First-principles data

compound & space group & case & functional & remark & result \\
\hline
Nb2Co3Cu & R-3m & neutral Co-on-Nb antisite, 24-atom cell & HISS & doubtful: the cells may be in different spin or electronic states, so their differences needn't come from the stated change & density of states within about 0.4 eV of the Fermi energy 0.389 states/eV per atom; cell spin magnetic moment 28.81 μB \\
AlB2 & P6/mmm & O substituting for B, 6.25% O & vdW-DF2 & - & density of states within about 0.4 eV of the Fermi energy 0.138 states/eV per atom \\
VNiGa & P6₃/mmc & neutral antisite Ga on the Ni sublattice (Ga_Ni), periodic cell with 36 atoms & r2SCAN & - & density of states within about 0.4 eV of the Fermi energy 0.980 states/eV per atom \\
Pd₇Sn & Fm3̄m & substitutional Al on the Sn site (AlSn), 1-in-4 replacement & revTPSS & - & density of states within about 0.4 eV of the Fermi energy 1.136 states/eV per atom \\
Cu₃PS₄ & P4̄3m & - & r2SCAN & - & density of states within about 0.4 eV of the Fermi energy 0.164 states/eV per atom \\
HfCoPdIn & F-43m & - & PBEsol & - & density of states within about 0.4 eV of the Fermi energy 0.746 states/eV per atom; maximum site-projected spin moment 0.459 μB \\
Ge₅Te₆ & C2/m & neutral H interstitial defect (Hᵢ), periodic cell with 33 atoms & HSE06 & - & density of states within about 0.4 eV of the Fermi energy 0.339 states/eV per atom \\
Ta₂NbSe₃ & R32 & - & PBEsol & - & density of states within about 0.4 eV of the Fermi energy 0.697 states/eV per atom; Voigt–Reuss–Hill shear modulus 80.57 GPa; isotropic Young's modulus in the Voigt–Reuss–Hill (VRH) scheme 209.5 GPa; maximum zone-centre vibrational frequency of the computational cell 262.0 1/cm; Poisson's ratio (Voigt–Reuss–Hill average) 0.300; polycrystalline longitudinal sound velocity 5.038 km s⁻¹ \\
Ba₃Zn₃Ga & P1̄ & substitutional Zr on the Ba site (ZrBa) (7-fold site), 1-in-12 replacement & v2-sregTM & - & density of states within about 0.4 eV of the Fermi energy 0.817 states/eV per atom \\
ordered Zr₀.₅Ti₀.₅PtSi & Pmc2₁ & - & LDA & doubtful: the average over energy may be far from the value at the Fermi level itself, and can even change the other way & density of states within about 0.4 eV of the Fermi energy 0.398 states/eV per atom \\
Zr6AlGa2N3 & C2/m & - & WC & - & density of states within about 0.4 eV of the Fermi energy 0.370 states/eV per atom \\
Co₂CuPtNi₃ & P1̄ & - & r2SCAN & - & density of states within about 0.4 eV of the Fermi energy 0.889 states/eV per atom; spin polarisation of the electronic states near the Fermi level -67.95 %; maximum site-projected spin moment 2.062 μB; enthalpy of mixing ΔH_mix from the C2/m end members Co₂Pt₂Ni₃ and Co₂Cu₂Ni₃ -1.427 meV/atom \\
ordered Sr₂Ir₂GaSi₀.₅Ge₀.₅ & I4mm & - & HSE06 & - & density of states within about 0.4 eV of the Fermi energy 0.390 states/eV per atom \\
TaSnSe₂ & P6₃/mmc & substitutional vanadium on the Ta site, 1-in-8 replacement & OFR2 & - & density of states within about 0.4 eV of the Fermi energy 0.425 states/eV per atom \\
W4PtCuAl10 & I4/mmm & Fe substituting for Al (next to 8 Al and 4 W), 5% Fe & r2SCAN & - & density of states within about 0.4 eV of the Fermi energy 0.346 states/eV per atom; spin polarisation of the electronic states near the Fermi level -14.24 %; cell spin magnetic moment 5.247 μB; maximum site-projected spin moment 3.139 μB \\
Ni₉Ge₂As & P4/mmm & neutral antisite Ge on the Ni sublattice (GeNi) (site 4 of 4), periodic cell with 48 atoms & LDA & - & density of states within about 0.4 eV of the Fermi energy 0.678 states/eV per atom \\